IrCo2Pt (C2/m), +2% biaxial strain in the (001) plane, other dimensions held by GGA-PBE => magnetic moment 1.1 μB per atom
Ba2Ni7F18 (P-1, No. 2) by PBE+U => magnetic moment 0.1 μB per atom
Fe2CoNi (P4/mmm, No. 123), -2.25% uniaxial strain along [100] by LDA => magnetic moment 1.6 μB per atom
Mn2Co4GeSb (R-3m, No. 166), -1% biaxial strain in the (0001) plane by GGA-PBE => magnetic moment 1.4 μB per atom